Calculated properties

## N diffusion into the stepped Mo(321) surface, initial state: most stable subsurface site down to 2.15 Å, final state: most stable site 2.15–4.3 Å deep, moving atom: the most weakly adsorbed of 3 N per cell (5.4 nm⁻²), others remain adsorbed
RPBE on rescaled rev-vdW-DF2 geometries results
remark: not checked against measurements
effective barrier for the overall process, ZPE not included: 1.56 eV

## N-for-O substitution in amorphous Ga-Zn oxide with 5 Ga to every 1 Zn, average over sites, Fermi energy at the conduction band bottom, with respect to ½N2 and ½O2
HSE06 hybrid DFT results
remark: a learned potential made the glass; not checked against measurements, and a related check on crystals missed
formation energy in charge state +1: 6.22 eV
formation energy in charge state -1: 3.10 eV

## niobium carbide (NbC) (space group #225), Pd in an interstitial position (Pd(i))
PBEsol on r2SCAN geometries results
remark: not checked against measurements; the ideal crystal is unstable in this method; it pushes an atom of C off its site
solution energy of Pd relative to bulk Pd: 6.82 eV

## HfZrO4 (space group Cmmm), Pd on Zr's site, in the growth that favours it most, with chemical potentials relative to the elements of -0.08 eV for Pd and -9.04 eV for Zr
r2SCAN with HSE06 band edges results
remark: the host itself is unstable; the chemical potentials are unsure; not checked against measurements
formation energy (charge 0, Fermi level at VBM): 1.41 eV
formation energy (charge -1, Fermi level at VBM): 3.83 eV
formation energy (charge -2, Fermi level at VBM): 6.44 eV
formation energy (charge -3, Fermi level at VBM): 10.61 eV
formation energy (charge -4, Fermi level at VBM): 14.86 eV
formation energy with the Fermi level at midgap: 1.14 eV

## Al_Si near the Si3N4/Al0.25Ga0.75N polar-face interfaces, 1.7 Å on the a-Si3N4 side of interface 1, Al0.25Ga0.75N(0001) metal face, site bonded to 4 N atoms
TASK results
remark: one site in one model; one charge is only metastable; the glass itself may hold the carrier; involves a charge at which the stack's own anions bond to each other; the same calculation in HSE06 missed its lab check
(+1/0) charge transition level above the VBM of Al0.25Ga0.75N: -0.36 eV

## diamond cubic Si (space group Fd-3m), In on Si's site next to interstitial Cr, charge 0, spin 5/2, about C3v symmetry, nucleus: Si with 4 Si at 2.35 to 2.42 Å and 1 Cr at 2.74 Å, 2.74 Å from the atom with the most spin, mean of 3 alike
HSE06 hybrid DFT results
remark: the isotropic part lacks core polarization
isotropic ²⁹Si hyperfine parameter A_iso: 2.88 MHz
²⁹Si anisotropic hyperfine parameter b (with A∥ = a + 2b): -1.40 MHz

## α-Al2O3 (space group R-3c), C on O's site next to Ca on Al's site, charge +1, atom: Al with 3 O at 1.72 to 1.75 Å and 1 C at 1.93 Å, 1.9 Å from the defect
r2SCAN ΔSCF results
remark: such values missed their lab check, which had only other elements
Al 2p core-level shift (CLS) referenced to the ideal bulk crystal: -0.41 eV
initial-state contribution to the Al 2p core-level shift relative to the perfect crystal: -0.29 eV
final-state contribution to the Al 2p core-level shift relative to the perfect crystal: -0.12 eV

## fluorinated monoclinic HfO2(-111), with 18.3 F per nm², C atom (bonded to 3 H, and to Hf of the surface) of intact adsorbed InMe3, coverage 0.76 per nm²
PBEsol ΔSCF on r2SCAN+rVV10 geometries results
remark: not checked against measurements; the surface is metastable, as it has a lower form; partly dissociated, with a bond stretched by over 18%; at best metastable, as a reacted form is lower; a bond of the surface opens
E_B(C 1s) − E_B(C 1s, C bonded to 3 H and In in gas-phase InMe3): 0.48 eV